Computed values

crystal & system & theory & length of the new Si-O bond in the product [Å] & length of the new H-O bond in the product [Å] \\
\hline
low-cristobalite SiO$_2$(101) with 4.9 single silanol groups per square nanometre & reaction O-Si(nPr)(OMe)2* + H2O → O-Si(nPr)(OH)(OMe)* + MeOH (co-reactant's ligand exchange; following O-H* + Si(nPr)(OMe)3 → O-Si(nPr)(OMe)2* + MeOH; the grafted Si is bonded to one O of the surface), surface cell area 1.63 nm² & r2SCAN+rVV10 & 1.64 & 0.97 \\